{"compound": "Ni2MgAsO6", "space_group": "P1, No. 1", "method": "r²SCAN+U", "upper limit of the phonon spectrum [cm^-1]": 724, "maximum longitudinal phonon frequency at the Gamma point [cm^-1]": 723, "mean vibrational frequency [cm^-1]": 410, "Debye characteristic temperature from the first moment of the phonon spectrum [K]": 787, "width of the largest phonon bandgap [cm^-1]": 0, "phonon zero-point energy E_ZP [meV/atom]": 76.3}